Q: What does PBEsol give for lithium- and zirconium-codoped wurtzite GaN, with 8.33% and 16.7% of cation sites occupied, respectively (stress-free, single Ga<sub>36</sub>Zr<sub>8</sub>Li<sub>4</sub>N<sub>48</sub> special quasirandom structure, collective polarization reversal through the hexagonal-BN-like intermediate) (remark: the same calculation in r2SCAN+rVV10 missed its lab check; real films switch at far lower fields)?
A: The forward-switching intrinsic E<sub>c</sub>, from the steepest gradient of the energy–polarization path is 20.8 MV/cm and the intrinsic coercive field for backward switching, from the steepest slope of the energy path is 22.6 MV/cm.

Q: What does r2SCAN+rVV10 give for tin disulfide (SnS<sub>2</sub>) (P-3m1, #164) (1T, shear along [1-100] on (0001), with the other stress components fully relaxed) (remark: the indices depend on the axes' setting, which may be turned 180° about c from the usual one; on a k-mesh that may miss the band edges)?
A: The calculated band gap at 0% shear strain is 1.73 eV, the calculated band gap at 1.4% shear strain is 1.73 eV, the calculated band gap at 3.5% shear strain is 1.73 eV, the calculated band gap at 5.2% shear strain is 1.74 eV, the calculated band gap at 6.1% shear strain is 1.74 eV and the calculated band gap at 7% shear strain is 1.74 eV.

Q: What does r2SCAN+rVV10//rev-vdW-DF2 give for the reaction TiF4* + Al* → TiF3* + AlF* on Al-terminated γ-TiAl(110) precovered with 17.5 Al per nm² (in-plane cell area 1.37 nm²) (remark: the same calculation in rev-vdW-DF2 missed its lab check on clean surfaces' barriers; the clean surface's value is doubtful; the barrier may be too low, as DFT didn't follow the whole path; the slab's lower magnetic state isn't used)?
A: The transition-state destabilization relative to the clean surface, both energies referenced to the gas (positive = less stable) is 1.21 eV.

Q: What does r2SCAN+rVV10 give for the reaction Si-O + CH3OH → Si-OCH3 + H-O of one molecule with one Si-O bond in CH<sub>2</sub>-bridged OSG (SiCOH) with CH<sub>2</sub> at 25% of the bridging sites (modeled as Si<sub>32</sub>C<sub>16</sub>O<sub>48</sub>H<sub>32</sub>) (at one 1.64 Å bond picked for a low product, with the attacked Si bonded to 3 O and 1 C, and the leaving O to 2 Si at an angle of 135° to the bond, before the molecule comes) (remark: the glass is a bond-switching model)?
A: The Bader charge on the attacked Si atom is 3.15 e and the Bader charge on the leaving O atom is -1.64 e.

Q: What does HSE06 on r2SCAN geometries give for O interstitial at the (a+c)-type threading dislocation of mixed character in gallium nitride (GaN) (P6<sub>3</sub>mc, #186) (b = (1/3)⟨11-23⟩, u = [0001], gliding on (1-100), lowest-energy core of those found, linear defect density 1/(10.4 Å)) (remark: not checked against measurements)?
A: The stable q (core site, E<sub>F</sub> − E<sub>V</sub> = E<sub>g</sub>/2) is 1 e, the equilibrium charge state q in the bulk for E<sub>F</sub> = E<sub>VBM</sub> + E<sub>g</sub>/2 is 0.00 e, the charge transition level ε(+1/-1) at the dislocation core, relative to the bulk VBM is 2.17 eV, the charge transition level ε(-1/-2) at the dislocation core, relative to the bulk VBM is 2.19 eV, the (+2/0) transition level above the bulk valence band maximum for the defect in bulk material is 1.50 eV and the (0/-2) transition level above the bulk valence band maximum for the defect in bulk material is 2.81 eV.

Q: What does RPBE-D3//r2SCAN+rVV10 give for ZrCp(NMe2)3 adsorbed on fluorinated anatase TiO2(101), with 5.2 terminal F and 5.2 bridging F per nm² (undissociated, 0.86 molecules/nm²) (remark: not checked against measurements; its spin isn't that in which it was relaxed; the gap nearly closes, so it's sensitive to the cell and method)?
A: The adsorbate binding energy E<sub>b</sub> (more negative = stronger binding) is -1.57 eV.

Q: What does PBEsol on rescaled r2SCAN geometries give for a freestanding [2-1-10]-oriented nanowire, 1.07 nm in diameter, of tantalum disilicide (TaSi<sub>2</sub>) (P6<sub>2</sub>22, #180) (wire stoichiometry Ta<sub>10</sub>Si<sub>20</sub>, 30 atoms in the 1D unit cell) (remark: partly reconstructed from the ideal cut; functionals differ widely on its moments)?
A: The Fermi-level DOS per atom is 0.665 states/(eV atom).

Q: What does rev-vdW-DF2 give for the band of the N-H stretch of hydrogen-bonded NH bonded to three Al (one mode per cell) at the reacting site before the step N-H* + N-Hf(NH2)3* → (N)2Hf(NH2)2* + NH3 (earlier: HfCl4 binds at N-H and loses Cl as HCl, then NH3 replaces the grafted group's Cl with NH2, releasing HCl (three times)) on (10-10) surface of AlN with one NH<sub>2</sub> group bonded to each outermost aluminum and one hydrogen atom to each outermost nitrogen (in-plane cell area of 0.9 nm²)?
A: The ω<sub>harm</sub> is 3044 cm⁻¹.

Q: What does r2SCAN+rVV10 give for t-phase Hf<sub>0.5</sub>Zr<sub>0.5</sub>O<sub>2</sub> (space group P42/nmc) with 6.25 cation% Sn (in-plane cell vectors of the polar phase's (111) plane scaled by 0% biaxial strain, own orientation of lowest energy, one special quasi-random Hf<sub>15</sub>Zr<sub>15</sub>Sn<sub>2</sub>O<sub>64</sub> cell) (remark: this method missed its lab check)?
A: The ΔE vs. polar Pca21 film is 50.8 meV per formula unit.

Q: What does r2SCAN on r2SCAN+rVV10 geometries give for an N atom (in C6H18N3Zr; bonded to 2 C and Zr; one of 2 alike) of the adsorbed product of the step O-H* + Zr(NMe2)4 → O-Zr(NMe2)3* + HNMe2 on hydroxylated (010) face of beta-Ga<sub>2</sub>O<sub>3</sub> bearing 5.8 terminal and 5.8 bridging OH groups per square nanometer (areal coverage of 0.73 per square nanometer) (remark: the product may have lower forms)?
A: The net Bader charge of the nitrogen atom in the ground state is -1.29 e, the atoms-in-molecules (AIM) charge on N with the core vacancy present and its charge counted is -1.21 e, the change in adsorbate Bader electron population from the ground state to the core-hole state (overestimates electron transfer) is 0.19 and the initial-state N 1s CLS range over like atoms (max − min) is 0.20 eV.

Q: What does r2SCAN give for zirconia (ZrO<sub>2</sub>) (P2<sub>1</sub>/c, #14) (monoclinic baddeleyite phase, a < b < c, β = 99°, sheared on the (110) plane in the [00-1] direction, other stresses relaxed to zero)?
A: The Cauchy shear stress at 1.4% shear strain is 1.11 GPa, the Cauchy shear stress at 3.5% shear strain is 2.73 GPa, the Cauchy shear stress at 7% shear strain is 5.30 GPa, the Cauchy shear stress at 8.8% shear strain is 6.42 GPa, the Cauchy shear stress at 10.5% shear strain is 7.14 GPa and the Cauchy shear stress at 11% shear strain is 7.20 GPa.

Q: What does rev-vdW-DF2 give for the band of the bend of CH bonded to two C and Zr (the 2nd highest in wavenumber of 6 such; one mode per cell) at the reacting site after the step O-SiMe3* + ZrCp(NMe2)3 → O-Zr(C5H5)(NMe2)2* + SiMe3(NMe2) (earlier: SiMe3(NMe2) binds at O-H and loses NMe2 as HNMe2) on Q³ α-cristobalite SiO<sub>2</sub>(101) surface (4.9 SiOH nm⁻²) (in-plane cell area of 1.6 nm²) (remark: such values missed their lab check in r2SCAN+rVV10; the product may have lower forms)?
A: The ω<sub>harm</sub> is 1253 cm⁻¹.

Task: estimate the HSE06 result for a dangling bond on a Si atom bonded to three N, with Br added, near the interface of SiO<sub>2</sub> on Si<sub>3</sub>N<sub>4</sub> (in the amorphous Si<sub>3</sub>N<sub>4</sub>, 6.8 Å away from interface 1) (remark: one site in one model; the site was built around H, so may be tight; a lower structure may be missing; the passivant doesn't stay bonded at the defect; the defect moves or rebonds away from this site; a nearby site is lower; a lower state of another sort isn't counted; its rebonding leaves an atom further out short of a bond; not checked against measurements).
Answer: binding energy of Br relative to a free Br atom (positive if bound), Fermi level at the VBM of amorphous Si<sub>3</sub>N<sub>4</sub> 0.59 eV

Q: What does PBEsol give for the Vac<sub>Ni</sub>–O<sub>i</sub> pair in Al<sub>3</sub>Ni (Pnma, #62) (remark: not checked against measurements; a lower pair with a displaced host atom isn't counted)?
A: The formation energy relative to the most stable O site in the extreme Al-rich limit, where a native defect has zero formation energy is 0.00 eV, the formation energy relative to the most stable O site in the extreme Ni-rich limit, where a native defect has zero formation energy is 1.05 eV and the formation energy above that of the most favorable O site, for chemical potentials at the middle of their allowed range is 0.13 eV.

Task: estimate the r2SCAN molecular dynamics result for the recoil ejection of F from the surface of Si(110) with an on-top H monolayer (one per top Si) in which F replaces H at an areal density of 4.8 nm⁻² (7.096 eV F recoil perpendicular to and away from the surface, site 0.01 Å below the outermost atom, 1 F–Si surface bond, cell area 1.25 nm², 0 K, one run).
Answer: peak retarding force on the recoiling fluorine atom 3.64 eV/Å, vertical rise Δz of F at maximum force 0.62 Å, polar emission angle as the F comes clear of the surface 29 °, E<sub>kin</sub>,∥(F) on clearing the surface 0.23 eV, slab KE as F clears the surface 0.33 eV and largest slab-atom displacement at the moment the ejected F comes clear 0.55 Å

Q: What does harmonic transition-state theory on r2SCAN+rVV10//rev-vdW-DF2 give for the reaction Ni(acac)2* + H* → Ni(acac)* + Hacac* on Al-terminated Ni2Al3(10-11) (Hacac: acetylacetone (enol), acac: acetylacetonate) (remark: the same calculation in rev-vdW-DF2 missed its lab check on barriers; a much lower path may exist; only an estimate, as no saddle converged)?
A: The common logarithm of the rate constant of the forward reaction in s⁻¹ per site, at 200 °C and unit coverages is -22.7, the common logarithm of the rate constant of the forward reaction in s⁻¹ per site, at 300 °C and unit coverages is -16.4, the common logarithm of the rate constant of the forward reaction in s⁻¹ per site, at 400 °C and unit coverages is -12.0 and the log10 of the reverse rate coefficient in s⁻¹ per surface site at 300 °C, for unit coverages of the reacting species is -18.7.

Q: What does r2SCAN give for ruthenium (Ru) (Fm-3m, #225) (sheared along [11-2] on (111), cell otherwise free to relax) (remark: past the first instability in r2SCAN)?
A: The min. phonon freq. (10.5% shear strain, small-supercell q-points, excl. Γ acoustic modes, imaginary if < 0) is -1.32 THz, the min. phonon freq. (14% shear strain, small-supercell q-points, excl. Γ acoustic modes, imaginary if < 0) is -3.12 THz and the min. phonon freq. (21% shear strain, small-supercell q-points, excl. Γ acoustic modes, imaginary if < 0) is -5.24 THz.

Q: What does r2SCAN on HSE06 geometries give for the N<sub>O</sub>–N<sub>O</sub> pair in bixbyite indium oxide (Ia-3, #206) (q = +2, S = 1, approximate C2 symmetry) (remark: such values missed their lab check; not corrected for spin contamination)?
A: The spin-spin contribution to the zero-field splitting D is 21068 MHz and the absolute value of the rhombic ZFS parameter E (spin-spin part) is 190 MHz.

Task: estimate the RPBE//rev-vdW-DF2 result for cyclopentadienyl formation on Ir(100) via cyclo[CH(O)CHCHCHCH]* → C5H5* + O*.
Answer: transition-state energy relative to the adsorbed reactant 0.65 eV

Q: What does r2SCAN+rVV10 give for antipolar orthorhombic (Pbca) Hf0.5Zr0.5O2 with Sc on 12.5% of the cation sites and compensating vacancies on 3.12% of the O sites (clamped to the polar phase's (001) plane at 0% biaxial strain, in its own lowest orientation, one quasi-random Hf14Zr14Sc4O62 cell)?
A: The effective coordination number of scandium is 6.4, the average bond distance of Sc to its bonded neighbors is 2.142 Å, the effective coordination number of hafnium is 6.7, the average bond distance of Hf to its bonded neighbors is 2.128 Å, the effective coordination number of zirconium is 6.6 and the average bond distance of Zr to its bonded neighbors is 2.145 Å.

Q: What does DD-RSH-CAM give for interstitial O in galena (PbS) (Fm-3m)?
A: The d<sub>min</sub>(O–S), q = 0 is 1.61 Å and the d<sub>min</sub>(O–Pb), q = -2 is 2.28 Å.

Q: What does r2SCAN+rVV10//rev-vdW-DF2 give for the reaction CH3CH(CH3)OH* → CH3C(CH3)OH* + H* on Mo(110) precovered with 1.8 CH2CHCHCH2 per nm² (1.12 nm² cell) (remark: the same calculation in rev-vdW-DF2 missed its lab check on clean surfaces' barriers; the layer has a lower arrangement that the search missed; any barrier to entering the layer is left out)?
A: The E<sub>TS</sub> − E(gas-phase reactant) is 0.05 eV.

Task: estimate the r2SCAN result for an O atom (bonded to 2 Ga and 1 Zn; 3.05 Å from the defect) at an O vacancy (charge 0; the missing O was bonded to 1 In and 2 Zn; nearest metals Zn at 1.8 Å, In at 1.8 Å, Zn at 1.8 Å, In at 3.4 Å and In at 3.4 Å) in a-InGaZnO (In:Ga:Zn = 1:3:2) (remark: such values missed their lab check; a learned potential made the glass).
Answer: ¹⁷O quadrupole coupling constant (C_Q) 5.68 MHz and EFG tensor asymmetry 0.26

Q: What does rev-vdW-DF2 give for an adatom of vanadium on free-standing monolayer 2H-WS2?
A: The preferred charge state when the Fermi level lies at the middle of the band gap is 0.00 e.

Task: estimate the RPBE at r2SCAN's lattice result for the Sr<sub>La</sub>–Si<sub>La</sub> pair in A-lanthanum oxide (charge -2, C1 symmetry, local vibrational mode: the highest of 2, mainly a stretch of O-Si) (remark: its lab check passed, but had no case like this; the structure may be metastable in r2SCAN).
Answer: harmonic vibrational wavenumber 675 cm⁻¹

Q: What does LAK on r2SCAN geometries give for an In atom (with a share of the trapped electrons; neighbours O at 2.10, 2.19, 2.34 and 2.63 Å; nearest metal Zn at 2.86 Å; 2.0 Å from the defect) at an O vacancy with one H 3.1 Å away (charge -1; as H on metal; the missing O was bonded to 1 In, 2 Ga and 1 Zn; the metals nearest to the vacant site are Zn at 1.6 Å, In at 2.0 Å, Ga at 2.3 Å, In at 3.2 Å and Ga at 3.4 Å) in amorphous InGaZnO<sub>4</sub> with a low mass density of 5.24 g cm⁻³ (remark: such values missed their lab check, which had only other elements; a learned potential made the glass; it may ionize in a larger cell; metals trap two of the electrons, and in HSE06 such forms are almost never as stable as charge +1; the sign means little, as η is near 1)?
A: The ¹¹⁵In quadrupolar coupling constant C_Q is -304 MHz and the EFG tensor asymmetry is 0.92.

Task: estimate the r2SCAN result for hydrogen interstitial near the heterointerface of an amorphous ZrO<sub>2</sub> film on amorphous Al<sub>2</sub>O<sub>3</sub> (within amorphous Al<sub>2</sub>O<sub>3</sub>, 1.4 Å off interface 2, attached to 1 O in charge state q = +1, to 1 Zr in charge state q = -1, electron chemical potential at the VBM of a-ZrO<sub>2</sub>, H<sub>2</sub> molecules as reference) (remark: one site in one model; the H stays a proton, with its electrons on the stack's own atoms; not checked against measurements).
Answer: formation energy (q = 0) 1.46 eV

Task: estimate the r2SCAN+rVV10 result for the reaction Si-O + H2S → Si-SH + H-O of one molecule with one Si-O bond in amorphous SiOCN with 11 at.% H (Si<sub>40</sub>O<sub>40</sub>N<sub>18</sub>C<sub>10</sub>H<sub>14</sub> model) (at one 1.61 Å bond picked as typical, with the attacked Si bonded to 2 O, 1 N and 1 C, and the leaving O to 2 Si at an angle of 152° to the bond, at the transition state) (remark: the glass is a bond-switching model; the attacked bond doesn't fully break).
Answer: Bader charge on the attacked Si atom 2.96 e, Bader charge on the leaving O atom -1.54 e, Bader charge on the S atom of the molecule -0.59 e and atoms-in-molecules (AIM) net charge of the transferred hydrogen 0.66 e

Q: What does HSE06 give for Rh on Hf's site in HfZrO4 (Pc) (net spin 2 μB at charge +1 and 1 μB at charge 0) (remark: such values missed their lab check)?
A: The structural relaxation energy of the q = +1 state from the atomic positions of the q = 0 state is 0.92 eV, the Huang–Rhys S of the final charge state +1 after a vertical transition at the geometry of charge state 0 is 26, the effective phonon energy at charge +1, +1/0 configuration coordinate is 28 meV, the structural relaxation energy of the q = 0 state from the atomic positions of the q = +1 state is 0.99 eV, the Huang–Rhys S of the final charge state 0 after a vertical transition at the geometry of charge state +1 is 29 and the effective phonon energy at charge 0, +1/0 configuration coordinate is 28 meV.

Q: What does PBEsol on HSE06 geometries give for the Ca<sub>Y</sub>–Ca<sub>Y</sub> pair in C-type yttrium oxide (charge -1, spin 1/2, on the Y site with 6 O at a mean 2.28 Å and the Y site with 6 O at a mean 2.28 Å, about C1 symmetry, nucleus: O with 3 Y at 2.25 to 2.28 Å and 1 Ca at 2.31 Å, 2.93 Å from the atom with the most spin) (remark: this charge is never the stable one)?
A: The ¹⁷O A<sub>iso</sub> is -5.13 MHz, the anisotropic ¹⁷O hyperfine coupling constant b (A∥ = a + 2b) is -14.0 MHz, the ¹⁷O NQCC is -1.32 MHz and the Voronoi atomic spin population ρ is 0.093 electrons.

Task: estimate the r2SCAN+rVV10 result for an orthorhombic (Pca2_1) Hf<sub>0.5</sub>Zr<sub>0.5</sub>O<sub>2</sub>(001) ferroelectric capacitor with W(110) electrodes at zero bias (8 cation planes thick, ordered alloy, bcc W strained to fit the film, abrupt single-domain model, polarization counted from cubic fluorite, with Mg in place of all the outermost cations and 1 O removed for each outermost cation at its top interface, polarized toward the top interface, at the interface that the polarization points away from) (remark: not checked against measurements; the film became distorted at an interface).
Answer: interfacial separation (outermost film cations to first electrode plane) 2.81 Å, intralayer buckling of the electrode's 1st layer 0.23 Å, σ<sub>Bader</sub> (electrode half next to the interface) 3.38 e/nm², mean QTAIM charge of the outermost O atoms in the film -1.25 e and largest outward offset of the film's O from its terminal cation layer 1.50 Å

Task: estimate the harmonic transition-state theory on r2SCAN+rVV10//rev-vdW-DF2 result for bond scission in adsorbed CH<sub>3</sub>CH<sub>2</sub>CH<sub>2</sub>C yielding CH<sub>3</sub>CH<sub>2</sub>CHC* + H* on the Ni/Si termination of NiSi(010) (Miller indices for b < a < c) (remark: the same calculation in rev-vdW-DF2 missed its lab check on barriers).
Answer: base-10 logarithm of the forward reaction rate constant in s⁻¹ at 200 °C 8.1, base-10 logarithm of the forward reaction rate constant in s⁻¹ at 300 °C 8.9, base-10 logarithm of the forward reaction rate constant in s⁻¹ at 400 °C 9.5 and log10 of the reverse rate coefficient in s⁻¹ per surface site at 300 °C, for unit coverages of the reacting species 5.2